{"compound": "Pt4Pd2Si3", "space_group": "Amm2", "system": "+2.25% [010]/[100] shear strain", "method": "rev-vdW-DF2", "DOS within ~0.2 eV of EF [states/eV per atom]": 0.231}
{"compound": "PbGe4", "space_group": "I-4m2", "system": "+1.2% biaxial strain in the (001) plane", "method": "PBEsol", "atomic volume [Å³/atom]": 26.5}